CaMgSb(100) slab [I4/mmm, no. 139], thickness t = 4.4 Å by HSE06 -> electron affinity 3.1 eV
YSO(110) slab [Cmce, no. 64], thickness t = 10.2 Å by r2SCAN -> electron affinity 2.3 eV
PtS2 [P63mc, no. 186], 2D form, 2 monolayers by LDA (remark: doubtful) -> electron affinity 5.0 eV
AgInSe2(11-20) slab [P3m1, no. 156], thickness t = 6.4 Å by LDA -> electron affinity 4.8 eV
ordered Cd0.2Zn0.8S0.8Se0.2(100) slab [I-4m2, no. 119], thickness t = 3.9 Å by HSE06 -> electron affinity 3.1 eV
MgHg2Se3 [Imm2], (100) surface, 10.8 Å film by HSE06 -> electron affinity 4.4 eV
Ca4AuSnN2(110) slab [Amm2, no. 38], thickness t = 5.7 Å by r2SCAN+D3(BJ) -> electron affinity 2.4 eV
BeCu2I4(101) slab [I-42m, no. 121], thickness t = 21.0 Å by PBEsol -> electron affinity 2.7 eV